Computed values

Er1 K1 Po2 (space group P6$_{3}$/mmc) by HSE06 → mean atomic volume 38.0 Å³ per atom
Cu2InGaO4 (space group Pmma) by r²SCAN+D3(BJ)-ATM → mean atomic volume 12.2 Å³ per atom